| formula | space group | case | theory | remark | result |
|---|---|---|---|---|---|
| reaction Ir(CH2CHCHCH2)(Cp)* → Ir(CH2CHCHCH2)* + (Cp)* on Ir(111) precovered with 5.6 NH per nm² | - | 1.61 nm² cell | harmonic transition-state theory on optB88-vdW//rev-vdW-DF2 | the same calculation in rev-vdW-DF2 missed its lab check on clean surfaces' barriers; the layer has a lower arrangement that the search missed; counts from the reactant's rearranged layer; the top may be too high, as its layer is in a higher form than the reactant's; the search may have missed a lower arrangement of the layer; DFT didn't follow the whole path; may be too fast, as any rise to the separated fragments isn't counted | log10(s_r) at 300 °C, with s_r the reactive sticking coefficient without blocking by the layer -16.1 |
| amorphous oxide of Ga and Zn in the atomic ratio 1:5 | - | O atom (bonded to 4 Zn; 3.37 Å from the defect) at an O vacancy holding one H (charge +1; as H on metal; the missing O was bonded to 1 Ga and 2 Zn; nearest metals Zn at 1.7 Å, Zn at 1.9 Å, Ga at 2.4 Å, Zn at 2.8 Å and Zn at 2.8 Å) | HSE06 on r2SCAN geometries | such values missed their lab check; a learned potential made the glass | ¹⁷O QCC (C_Q) 2.17 MHz |
| (Li, Si) co-doped layered hexagonal GaN with 4.17% Li and 8.33% Si on the cation sites, layers held flat | - | stress-free, one quasi-random Ga42Si4Li2N48 cell | r2SCAN+rVV10 | not checked against measurements | energy referenced to the wurtzite polymorph 468.3 meV per formula unit |
| zirconium | P63/mmc, no. 194 | boron hopping between interstitial positions, at the highest saddle for diffusion within the (001) plane, B next to 6 Zr | r2SCAN meta-GGA | - | energy ħω of the lower of the two B modes transverse to the diffusion path (frozen lattice) 56 meV; upper local-mode energy ħω_⊥ of boron transverse to the path (frozen host) 74 meV |